Computed values

## NH_ads → H_ads + N_ads on the (10-15) surface of ruthenium
harmonic transition-state theory on RPBE//rev-vdW-DF2 results
log10 of the forward rate constant in s⁻¹ (200 °C): 2.9
log10 of the forward rate constant in s⁻¹ (300 °C): 4.7
log10 of the forward rate constant in s⁻¹ (400 °C): 5.9
log10 of the backward rate constant in s⁻¹ (300 °C, per site at unit coverages): 1.5